Computed values

a threefold-coordinated As with a dangling bond (bonded to one Al, one Ga and one In) near the interface of Al2O3 on As-terminated (001) In0.5Ga0.5As (1.1 Å into the In0.5Ga0.5As from interface 1, the upper As-terminated (001) face of In0.5Ga0.5As against Al2O3, total charge +1, reaction: As-H + H on an anion → bare As + H2) was studied in r²SCAN (remark: one path at one site in one model; the bonds that change differ from those named; not checked against measurements), where its relative IS energy (reference: neutral dangling bond alone + H2 gas + hole at Ev of In0.5Ga0.5As) equals -0.18 eV, its relative TS energy (reference: neutral dangling bond alone + H2 gas + hole at Ev of In0.5Ga0.5As) equals 0.74 eV and its final-state energy relative to the isolated neutral dangling bond, gas-phase H2 and a hole at the In0.5Ga0.5As VBM equals -0.01 eV.